* Zr2InN [P63/mmc]: r2SCAN+rVV10 density 7.45 g/cm³, energy above competing phases -15 meV/atom, cohesive energy 6.10 eV/atom, states at Fermi level 0.38 per eV per atom; vs experiment: density 7.53 g/cm³ (theoretical density from lattice parameters)
* chalcopyrite zinc tin arsenide: r²SCAN density 5.48 g/cm³, energy above competing phases -94 meV/atom, cohesive energy 2.88 eV/atom; vs experiment: density 5.534 g/cm³ (chalcopyrite, X-ray)